DFT results

Compound, Space group, Theory, Result
Ca2MnTaO6, P21/m, r2SCAN, "maximum local magnetic moment 3.30 μB; magnetic polarization J 0.00 T; lowest energy among non-FM spin configurations, referenced to FM -2 meV per magnetic atom"
PbLu2Se4, P2/m, HSE06, calculated energy band gap 2.16 eV